First-principles data

## B–N bond cleavage in adsorbed BN, leaving B* and N*, on NiSi(111) with mixed Ni/Si termination
optB88-vdW//rev-vdW-DF2 results
remark: not checked against measurements
Δ$_{r}$E for separately adsorbed species: 0.43 eV

## CH$_{2}$N(ads) → CH$_{2}$(ads) + N(ads) on Si-terminated Mo$_{5}$Si$_{3}$(110)
RPBE//rev-vdW-DF2 results
remark: not checked against measurements
Δ$_{r}$E for separately adsorbed species: -0.30 eV

## reaction RhO(EtCp)* → Rh(EtCp)* + O* on Rh(211)
RPBE//rev-vdW-DF2 results
remark: this method puts whole depositions too far uphill; a bond is so stretched that an adsorbate may be little more than its pieces
Δ$_{r}$E for separately adsorbed species: -0.19 eV

## otherwise H-covered Si(001)-2×1 with unrebonded SB steps, reaction SiHCl(g) → SiHCl* (addition to dangling bonds; the Si atom bridges the two sites) at two neighbouring atoms of a step's edge (bare Si and bare Si), 4.73 nm² cell
RPBE//r2SCAN+rVV10 results
remark: not checked against measurements
energy of the product relative to the separated reactants: -2.80 eV

## a-SiO$_{2}$ with an OH site density of 4.1 sites/nm², reaction O-H* + HfCl4 → O-HfCl3* + HCl at a full inhibitor layer of butyltrihydroxysilane (bound by Si(nBu)(OH)3 + H* → SiC4H11O2* + H2O; 2.8 per nm²), less one molecule per cell,, cell footprint 1.45 nm²
ωB97M-V//r2SCAN+rVV10 results
remark: not checked against measurements; one patch of a glass that a learned potential made; the slab has a lower form
energy change of reaction from isolated reactants to adsorbed products: -1.53 eV
net reaction energy with reactants and products at infinite separation: -1.19 eV

## the reaction SiCH3* → CH3* + Si* on Co/Si-terminated CoSi(100) precovered with 7.7 O per nm², 1.17 nm² cell
optB88-vdW//rev-vdW-DF2 results
remark: not checked against measurements; the surface itself rearranges; the layer rearranges into a lower form than its reference; the layer has a lower arrangement that the search missed
Δ$_{r}$E for separately adsorbed species: 0.28 eV

## conversion of adsorbed CH$_{2}$C and adsorbed oxygen into adsorbed CHC and adsorbed OH on Ru(10$\bar{1}$5)
RPBE//rev-vdW-DF2 results
remark: not checked against measurements
Δ$_{r}$E for separately adsorbed species: -0.15 eV

## dissociation of adsorbed AlH(CH$_{3}$)$_{2}$Cl into adsorbed AlH(CH$_{3}$)$_{2}$ and Cl on the Al/Sc-terminated Al$_{3}$Sc(111) surface
optB88-vdW//rev-vdW-DF2 results
remark: this method puts whole depositions too far uphill
Δ$_{r}$E for separately adsorbed species: -0.01 eV

## a-HfO$_{2}$ with an OH site density of 6.7 sites/nm², reaction C4H12NSi* + H2 → C4H13NSi + H* at a full inhibitor layer of bis(dimethylamino)dimethylsilane (bound by SiMe2(NMe2)2 + H* → SiC4H12N* + C2H7N; 1.7 per nm²), cell footprint 1.19 nm²
r2SCAN+rVV10 results
remark: this method missed its lab check on layers' densities and losses; one patch of a glass that a learned potential made
net reaction energy with reactants and products at infinite separation: 2.02 eV

## decomposition of surface-bound Mo((CH$_{3}$)$_{3}$CN) to adsorbed Mo and adsorbed (CH$_{3}$)$_{3}$CN on molybdenum (111)
r2SCAN+rVV10//rev-vdW-DF2 results
remark: this method puts whole depositions too far uphill
Δ$_{r}$E for separately adsorbed species: 0.33 eV

## the reaction AlH3Br* → AlH3* + Br* on Al-terminated Al3Ta(110)
rev-vdW-DF2 results
remark: this method puts whole depositions too far uphill
Δ$_{r}$E for separately adsorbed species: -0.08 eV

## the reaction CH2CN* → CHCN* + H* on W(110)
rev-vdW-DF2 results
remark: not checked against measurements
Δ$_{r}$E for separately adsorbed species: -0.27 eV

## a-SnO$_{2}$, reaction Sn-O + HF → Sn-F + H-O of one molecule with one Sn-O bond, average of 3 typical bonds
PBE0-D3(BJ) on r2SCAN+rVV10 geometries results
remark: the same calculation in r2SCAN+rVV10 missed its lab check on reaction energies; a learned potential made the glass; the search is unsure in glasses with a metal; many such bonds gave no path; at some sites the attacked bond doesn't fully break
E(product) − E(empty glass) − E(free molecule): 0.25 eV

## reaction Ni(Me-amd)2* + H* → Ni(Me-amd)* + HMe-amd* on Ni-terminated δ-Ni2Si(100) (axes b < a < c), HMe-amd: N,N'-dimethylacetamidine, Me-amd: N,N'-dimethylacetamidinate
RPBE//rev-vdW-DF2 results
remark: this method puts whole depositions too far uphill
Δ$_{r}$E for separately adsorbed species: -0.63 eV

## cleavage of iodine from surface-bound SiF$_{3}$I, with SiF$_{3}$ and I both staying adsorbed, on tetragonal WSi$_{2}$(112) terminated by silicon
rev-vdW-DF2 results
remark: not checked against measurements
Δ$_{r}$E for separately adsorbed species: -1.47 eV

## decomposition SiHCH₂CHCH₂* → SiCH₂CHCH₂* + H* over Si-terminated PtSi(011), indexed with b < a < c
rev-vdW-DF2 results
remark: not checked against measurements
Δ$_{r}$E for separately adsorbed species: -0.26 eV

## fluorinated β-Ga$_{2}$O$_{3}$(010) with 11.6×10¹⁴ F/cm², ligand transfer F* + AlCl(CH3)2 → Cl* + AlF(CH3)2, which hands Cl to a top Ga atom (originally bonded to 3 F and 2 O; already with 1 Cl in place of as many F), simulation cell with a 1.37 nm² cross-section parallel to the surface
ωB97M-V//r2SCAN+rVV10 results
remark: not checked against measurements; other bonds change too; the ligand ends on another atom; the surface is metastable, as it has a lower form
reaction energy ΔE = E(separated products) − E(separated reactants): -0.59 eV
energy to desorb the gaseous product: 1.41 eV

## a-TiO$_{2}$ with an OH site density of 4.1 sites/nm², reaction [C6H6N]* + HfCl4 → Cl* + [C6H6N]HfCl3 at a full inhibitor layer of aniline (bound by aniline + OH* → C6H6N* + H2O; 2.7 per nm²), less one molecule per cell,, cell footprint 1.46 nm²
optB88-vdW//r2SCAN+rVV10 results
remark: not checked against measurements; one patch of a glass that a learned potential made
net reaction energy with reactants and products at infinite separation: 0.48 eV

## amorphous SiBCN with 8 at.% H (Si$_{28}$B$_{24}$N$_{54}$C$_{8}$H$_{10}$ model), reaction Si-C + NH3 → Si-NH2 + H-C of one molecule with one Si-C bond, at one 1.77 Å bond picked for a low transition state and for a low product, with the attacked Si bonded to 2 N and 1 C, and the leaving C to 1 B and 2 Si at angles of 110° and 117° to the bond
rev-vdW-DF2 on r2SCAN+rVV10 geometries results
remark: the same calculation in r2SCAN+rVV10 missed its lab check on reaction energies; the glass is a bond-switching model; other bonds change too; this glass's gap and easiest reactions may be those of defects; the attacked bond doesn't fully break
E(product) − E(empty glass) − E(free molecule): -2.43 eV

## elementary step NHNH* → 2NH* on the Cu(111) surface
RPBE//rev-vdW-DF2 results
remark: not checked against measurements
Δ$_{r}$E for separately adsorbed species: -0.79 eV

## reaction RhCl3* + Si* → RhCl2* + SiCl* on Si-terminated MnP-type RhSi(011) (axes b < a < c)
rev-vdW-DF2 results
remark: this method puts whole depositions too far uphill
Δ$_{r}$E for separately adsorbed species: -0.52 eV

## MoH_ads + H_ads -> Mo_ads + H$_{2}$_ads on Mo$_{3}$Si(110) (Si-terminated)
optB88-vdW//rev-vdW-DF2 results
remark: this method puts whole depositions too far uphill
Δ$_{r}$E for separately adsorbed species: 0.09 eV

## the reaction SiH3Cl* → SiH2Cl* + H* on Si-terminated TiSi(210) (axes b < c < a)
rev-vdW-DF2 results
remark: not checked against measurements
Δ$_{r}$E for separately adsorbed species: 0.00 eV

## amorphous ZrSiO4, reaction Si-O + H2O → Si-OH + H-O of one molecule with one Si-O bond, at one 1.64 Å bond picked for a low transition state, with the attacked Si bonded to 4 O, and the leaving O to 1 Si and 2 Zr at angles of 100° and 137° to the bond
PBE0-D3(BJ) on r2SCAN+rVV10 geometries results
remark: the same calculation in r2SCAN+rVV10 missed its lab check on reaction energies; a learned potential made the glass; other bonds change too; the search is unsure in glasses with a metal; the attacked bond doesn't fully break
E(product) − E(empty glass) − E(free molecule): -0.43 eV